DFT results

| compound | space group | case | functional | result |
|---|---|---|---|---|
| rhombohedral perovskite lanthanum cobalt oxide | - | - | PBEsol | D(E) averaged from about 0.2 eV below to about 0.2 eV above EF 0.502 states/eV per atom |
| InGa3Al2N6 | C222 | -3% biaxial strain in the (001) plane | PBEsol | static k value 10.0 |
| GePd3SiTi | P-6m2, #187 | - | r²SCAN | volume per atom 14.9 Å³/atom |
| CsYCdCl6 | P312 | on the lattice of CsScCdCl6 | HSE06 | CBM effective mass 0.68 mₑ |